Calculated properties

[MACE-MPA-0 (machine-learned potential)] CsPbIBr2 (P4/mmm) (remark: doubtful: the cell and its end members may not have kept one structure): formation energy referenced to the Pm-3m phases of CsPbBr₃ and CsPbI₃ = 1.446 meV/atom
[PET-OMAD-S+D3(BJ) (machine-learned potential)] Br5 Cs2 I1 Pb2 (I4/mmm) (remark: doubtful: the cell and its end members may not have kept one structure): formation energy referenced to the Pm-3m phases of CsPbBr₃ and CsPbI₃ = 1.944 meV/atom